Within DFT (r2SCAN), AlCdNaP2 in No. 10 is found to have a ΔHf of -0.55 eV/atom.

Within DFT (r2SCAN), MnBa3O5 in No. 140 is found to have a ΔHf of -2.66 eV/atom.

Within DFT (r2SCAN), Zn2Mn10C5 in No. 12 is found to have a ΔHf of -0.05 eV/atom.

Within r²SCAN+rVV10, RuC2O2I2 in No. 2 is found to have a ΔHf of -0.66 eV/atom.

Zn5Sr4Na2Si5 in No. 160 was studied in r²SCAN+rVV10, where its ΔHf equals -0.41 eV/atom.

Within r²SCAN+U, Mo2CrNaO8 in No. 15 is found to have a ΔHf of -2.10 eV/atom.

Within DFT (r2SCAN), TaSiSb in No. 129 is found to have a ΔHf of -0.31 eV/atom.

Within DFT (r2SCAN), Ag9Ta8O24 in R-3 is found to have a ΔHf of -2.10 eV/atom.

Within hybrid DFT (HSE06), NaBa5B3O9Te in No. 108 is found to have a ΔHf of -2.68 eV/atom.

Within r²SCAN+rVV10, Ag5YTe4 in No. 2 is found to have a ΔHf of -0.45 eV/atom.

Within r²SCANh, NbAg6P5N12 in No. 7 is found to have a ΔHf of -0.23 eV/atom.

Within r²SCAN+rVV10, MoB4 (molybdenum tetraboride) in No. 194 is found to have a ΔHf of -0.27 eV/atom.

Within DFT (r2SCAN), Ho4CaN4 in No. 10 is found to have a ΔHf of -1.70 eV/atom.

AlTlRbCsO4 in No. 82 was studied in DFT (r2SCAN), where its ΔHf equals -1.89 eV/atom.

Within r²SCAN+rVV10, Zr8Tl2N7 in No. 164 is found to have a ΔHf of -1.66 eV/atom.

Within DFT (r2SCAN), TaTi2CN2 in No. 194 is found to have a ΔHf of -1.45 eV/atom.